C₁₆H₁₀I₂O₂ [C2/c, #15]; r2SCAN+rVV10; nearest neighbours (C–H): 1.08 Å; nearest neighbours (C–O): 1.22 Å; nearest neighbours (C–C): 1.33 Å; nearest neighbours (C–I): 2.10 Å
strontium zinc oxide [Pnma, #62]; DFT (r2SCAN); mean Bader basin volume (Sr): 15.8 Å³; mean Bader basin volume (Zn): 10.7 Å³; mean Bader basin volume (O): 14.3 Å³